DFT results

When the initial uptake of (diisopropylamino)silane after the inhibitor (dimethylamino)trimethylsilane (100 Pa; a layer with a one-molecule gap in each cell wherever it stays) on adsorbate-free W(110) against non-crystalline Si3N4 with 4.3 NH2 and 4.3 NH per square nanometre (under 10 Pa of precursor) is calculated with transition-state theory on r²SCAN+rVV10 (no better than guessing on published processes) (remark: this method missed its lab check on sticking probabilities; first steps on ideal surfaces, not a film's selectivity; one patch of a glass that a learned potential made; the slab has a lower form; this approach missed its lab check on selectivity; uptake on Si3N4 may be too low; uptake on W(110) may be too high), the log10 of the uptake rate on W(110) over that on Si3N4 (150 °C) is 12.6, the log10 of the uptake rate on W(110) over that on Si3N4 (250 °C) is 11.4 and the log10 of the uptake rate on W(110) over that on Si3N4 (350 °C) is 10.6.